the reaction CH3CH2C* → CH3CHC* + H* on Ni/Si-terminated NiSi(111) | RPBE//rev-vdW-DF2 | reaction barrier measured from the adsorbed reactant 0.87 eV
AlH2* → AlH* + H* on Al/Ir-terminated IrAl(110) | optB88-vdW//rev-vdW-DF2 (remark: the same calculation in rev-vdW-DF2 missed its lab check; a bond is so stretched that an adsorbate may be little more than its pieces) | reaction barrier measured from the adsorbed reactant 0.18 eV
the reaction CH3C* → CH2C* + H* on Co/Si-terminated CoSi(100) | RPBE//rev-vdW-DF2 | reaction barrier measured from the adsorbed reactant 0.84 eV
the reaction CH3CHCH2* → CH2CHCH2* + H* on Si-terminated NiSi2(111) | optB88-vdW//rev-vdW-DF2 (remark: the same calculation in rev-vdW-DF2 missed its lab check) | reaction barrier measured from the adsorbed reactant 0.89 eV | ETS − E(gas-phase reactant) -0.21 eV
SiF3N(CH3)2(a) → SiF2N(CH3)2(a) + F(a) step on the C49-TiSi2(021) slab terminated by Si (bulk cell with a < c < b) | RPBE//rev-vdW-DF2 (remark: DFT didn't follow the whole path; the reactant is unbound in this method, so this means little) | reaction barrier measured from the adsorbed reactant 0.87 eV
amidinate ligand transfer to the Rh(111) surface (AlH2(Me-amd)* → AlH2* + Me-amd*), Me-amd: N,N'-dimethylacetamidinate | r2SCAN+rVV10//rev-vdW-DF2 (remark: the same calculation in rev-vdW-DF2 missed its lab check; a bond is so stretched that an adsorbate may be little more than its pieces; the slab's lower magnetic state isn't used) | reaction barrier measured from the adsorbed reactant 0.70 eV
Al(CH3)3* → Al(CH3)2* + CH3* on acac-precovered, Al-terminated θ-CuAl2(001) (1.6 acac/nm²), 1.83 nm² cell, acac: acetylacetonate | optB88-vdW//rev-vdW-DF2 (remark: the same calculation in rev-vdW-DF2 missed its lab check on clean surfaces' barriers; the surface itself rearranges) | reaction barrier measured from the adsorbed reactant 0.51 eV
elementary step SiI3CH2CHCH2* + * → SiI2CH2CHCH2* + I* on CoSi2(111) with Si termination | RPBE//rev-vdW-DF2 (remark: the reactant is unbound in this method, so this means little) | reaction barrier measured from the adsorbed reactant 0.88 eV
CH3* dissociation to CH2* + H* at the (110) surface of tungsten | optB88-vdW//rev-vdW-DF2 (remark: the same calculation in rev-vdW-DF2 missed its lab check) | reaction barrier measured from the adsorbed reactant 0.60 eV
the reaction Ta(NH2)Cl3* → Ta(NH)Cl3* + H* on N-terminated ε-TaN(10-11) | optB88-vdW//rev-vdW-DF2 (remark: the same calculation in rev-vdW-DF2 missed its lab check; the saddle is mainly another motion than the bond's breaking; further bonds break past the saddle) | reaction barrier measured from the adsorbed reactant 0.92 eV
the reaction CH3N(CH3)CH2C(CH3)O* → CH3N(CH3)CH2C(CH2)O* + H* on Ni-terminated δ-Ni2Si(100) (axes b < a < c) | rev-vdW-DF2 (remark: this method missed its lab check) | reaction barrier measured from the adsorbed reactant 0.42 eV | ETS − E(gas-phase reactant) -1.60 eV
reaction Ru(chd)(CO)3* → Ru(cyclo[CH2CHCHCHCHCH])(CO)3* + H* on Ru(0001) precovered with 7.5 O per nm², 1.59 nm² cell, chd: 1,3-cyclohexadiene | RPBE//rev-vdW-DF2 | reaction barrier measured from the adsorbed reactant 1.66 eV | ETS − E(gas-phase reactant) 1.61 eV | ΔETS relative to the clean surface (gas-phase reference for both) 1.88 eV
Ti(NH3)Cl2* dissociation into TiCl2* and NH3* on the N/Ti-terminated TiN(100) surface | RPBE//rev-vdW-DF2 | reaction barrier measured from the adsorbed reactant 0.41 eV
NHNH* dissociation to NHN* + H* at the (110) surface of molybdenum | RPBE//rev-vdW-DF2 | reaction barrier measured from the adsorbed reactant 1.18 eV | ETS − E(gas-phase reactant) -1.58 eV
CH3NC(CH3)(O)NCH3* → CH3NC(CH3)O* + CH3N* on Ir(111) | rev-vdW-DF2 (remark: this method missed its lab check) | reaction barrier measured from the adsorbed reactant 0.33 eV
CH3C* dissociation to CH2C* + H* at the (111) surface of platinum | RPBE//rev-vdW-DF2 | reaction barrier measured from the adsorbed reactant 1.35 eV
CHNH2* → CHNH* + H* on Al/Rh-terminated RhAl(110) | rev-vdW-DF2 (remark: this method missed its lab check) | reaction barrier measured from the adsorbed reactant 0.83 eV
reaction Al(EtCp)Cl* → AlCl* + (EtCp)* on Al/Co-terminated CoAl(110) | RPBE//rev-vdW-DF2 | reaction barrier measured from the adsorbed reactant 0.51 eV
SiH2N(CH3)2* → N(CH3)2* + SiH2* on the Si-terminated (10-11) surface of hexagonal MoSi2 | rev-vdW-DF2 (remark: this method missed its lab check; the surface itself rearranges; further bonds break past the saddle) | reaction barrier measured from the adsorbed reactant 0.37 eV
the reaction Ti(N(CH3)2)* → Ti* + N(CH3)2* on Si-terminated TiSi(210) (axes b < c < a) | RPBE//rev-vdW-DF2 | reaction barrier measured from the adsorbed reactant 1.04 eV
surface reaction C2H5* → C2H4* + H* on the Si-terminated PtSi(011) surface (axes b < a < c) | optB88-vdW//rev-vdW-DF2 (remark: the same calculation in rev-vdW-DF2 missed its lab check) | reaction barrier measured from the adsorbed reactant 1.59 eV
the reaction Mo(NH)Br4* → Mo(NH)Br3* + Br* on Mo/N-terminated β-Mo2N(001) | optB88-vdW//rev-vdW-DF2 (remark: the same calculation in rev-vdW-DF2 missed its lab check) | reaction barrier measured from the adsorbed reactant 0.26 eV
surface reaction SiCl2CH3* → SiClCH3* + Cl* on the Si-terminated IrSi(011) surface (axes b < a < c) | optB88-vdW//rev-vdW-DF2 (remark: the same calculation in rev-vdW-DF2 missed its lab check) | reaction barrier measured from the adsorbed reactant 0.00 eV
breakup of surface-bound P2 into 2 adsorbed P on NbSi2(10-12) terminated by Si | r2SCAN+rVV10//rev-vdW-DF2 (remark: the same calculation in rev-vdW-DF2 missed its lab check; the surface itself rearranges) | reaction barrier measured from the adsorbed reactant 0.87 eV
the reaction SiH3OC(CH3)(CHC(CH3)(O))* → SiH2OC(CH3)(CHC(CH3)(O))* + H* on Si-terminated MnP-type RhSi(011) (axes b < a < c) | rev-vdW-DF2 (remark: this method missed its lab check; a lower, chelated state may have been missed; the saddle is mainly another motion than the bond's breaking) | reaction barrier measured from the adsorbed reactant 0.05 eV
elementary step *Al(acac) → *Al + *acac over Co(0001), acac: acetylacetonate | RPBE//rev-vdW-DF2 (remark: the barrier may be far too high, as the path may not begin at the reactant's lowest pose) | reaction barrier measured from the adsorbed reactant 2.86 eV
the reaction NC(O)O* → NCO* + O* on Cu(111) | rev-vdW-DF2 (remark: this method missed its lab check) | reaction barrier measured from the adsorbed reactant 0.26 eV
the reaction SiBr2I* → SiBrI* + Br* on Si-terminated TaSi2(10-12) | rev-vdW-DF2 (remark: this method missed its lab check) | reaction barrier measured from the adsorbed reactant 0.26 eV